Crystal, System, Theory, Remark, "log₁₀ of the uptake selectivity ratio, Ru(0001) over hydroxylated SiC, at 150 °C", "log₁₀ of the uptake selectivity ratio, Ru(0001) over hydroxylated SiC, at 250 °C", "log₁₀ of the uptake selectivity ratio, Ru(0001) over hydroxylated SiC, at 350 °C"
"bare Ru(0001) versus 4H-SiC(0001), with one OH on each top Si atom", "initial uptake of tricarbonyl(trimethylenemethane)ruthenium after the inhibitor (dimethylamino)trimethylsilane (100 Pa; a layer with a one-molecule gap in each cell wherever it stays), gas-phase precursor at a pressure of 10 Pa", transition-state theory on r2SCAN+rVV10 (no better than guessing on published processes), "this method missed its lab check on sticking probabilities; first steps on ideal surfaces, not a film's selectivity; this approach missed its lab check on selectivity; uptake on Ru(0001) may be too high; uptake on hydroxylated SiC may be too high", 21.2, 17.8, 15.6